Computed values

When oxygen vacancy in W(110)/amorphous Al2O3/W(110) capacitor stack (1.4 Å from the outermost atomic plane of the electrode at interface 1, coordinated by 1 Al and 3 W, 8.8×10¹³ cm⁻²) is calculated with hybrid DFT (HSE06) (remark: one site in one model; unstable Bader basins), the electron transfer to the electrode from the defect (QTAIM/Bader), number of electrons is 0.98.

We ran DFT (r2SCAN) on an O atom (bonded to 3 Ga and 1 Zn; 3.06 Å from the defect) at an O vacancy holding one H (charge -1; as H on metal; the missing O was bonded to 2 Ga and 2 Zn; nearest metals Ga at 1.4 Å, Ga at 1.7 Å, Ga at 2.1 Å, Ga at 3.0 Å and Ga at 3.6 Å) in amorphous gallium-zinc oxide (5:1 Ga:Zn) (remark: such values missed their lab check; a learned potential made the glass; metals trap two of the electrons, and in HSE06 such forms are almost never as stable as charge +1) and found that its ¹⁷O quadrupolar coupling constant C_Q is -1.94 MHz and its electric field gradient asymmetry parameter is 0.69.

We ran scalar-relativistic CCSD(T) on an isolated neutral Ru–Ag atom pair (lowest state found, head-on (180° c.m. scattering), c.m. energies) (remark: not checked against measurements) and found that its minimum internuclear distance at a collision energy of 1000 eV is 0.697 Å.

When an oxygen vacancy (VO) in tetragonal germanium dioxide (charge 0, atom: Ge with 5 O at 1.81 to 1.86 Å, 2.1 Å from the defect) is calculated with HSE06 ΔSCF on r²SCAN geometries (remark: such values missed their lab check), the Ge 2p core-level binding energy shift from the defect-free crystal is 0.09 eV.

When GaCl3 on hydroxylated wurtzite ZnO(0001) (5.6 bridging OH/nm²) (molecular adsorption, coverage 0.92 nm⁻²) is calculated with ωB97M-V//r²SCAN+rVV10 (remark: not checked against measurements; partly dissociated, with a bond stretched by over 18%; the slab has an unscreened polarization field; counts from the monomer, though the vapour can be largely dimers; at best metastable, as a reacted form is lower in r2SCAN+rVV10; a bond of the surface opens), the adsorption energy, negative when adsorption is favourable is -3.16 eV.

We ran DFT (r2SCAN) on a free-standing (100) nanofilm (thickness 0.76 nm) of rhodium (space group Fm-3m) (thickness of 4 atomic planes) (remark: this method missed its lab check on elements' work functions; magnetic here, unlike the bulk, perhaps spuriously) and found that its WF is 5.03 eV.

When CH3O_ads → CH3_ads + O_ads on silicon-terminated NiSi2(111) is calculated with rev-vdW-DF2 (remark: this method missed its lab check), the forward activation barrier from the adsorbed reactant is 2.29 eV.

When the gas-phase dissociation SF5Cl⁺ → SF4Cl⁺ + F is calculated with ωB97M-V//ωB97X-D3(BJ) (remark: not checked against measurements), the D(0 K) is 1.37 eV.